compound, space group, theory, remark, mixing energy relative to Al3PAs2 and Al3SbAs2 in the Imm2 structure [meV/atom]
monoclinic Al6SbPAs4, #8, LDA, doubtful: it includes the strain energy of another functional's geometry, 8.668